crystal	space group	case	functional	remark	result
InGa$_{2}$Al$_{3}$Sb$_{6}$	Cm	Ga-site Hg (site 2 of 2), 1/6 substitution	BLYP	doubtful: it includes the strain energy of another functional's geometry	energy of substitution 0.77 eV
HfZrC	P3m1	-	SevenNet-l3i5 (machine-learned potential)	-	volume 17.4 Å^3/atom
CaHgSn	P6$_{3}$mc	-	LDA	-	theoretical band gap 0.00 eV
YTi2Co3	P4/mmm	(110) surface, 10.5 Å film	BEEF-vdW	doubtful: it includes the strain energy of another functional's geometry	surface energy γ 1.51 J/m^2